o-HfO$_{2}$ [Pca2$_{1}$, orthorhombic], fluorine-nitrogen pair (FO–NO), charge -1, spin 1/2, on the O site with 3 Hf at a mean 2.10 Å and the O site with 4 Hf at a mean 2.18 Å, about C1 symmetry, nucleus: F with 3 Hf at 2.15 to 2.31 Å, part of the defect, 2.15 Å from the atom with the most spin / PBEsol on HSE06 geometries (remark: this charge is never the stable one; the electron may be partly the host's own; in a test radical the isotropic part was over 25% off the all-electron value) / isotropic ¹⁹F hyperfine coupling a: -2.21 MHz / axial ¹⁹F hyperfine coupling b (A∥ = a + 2b): 4.78 MHz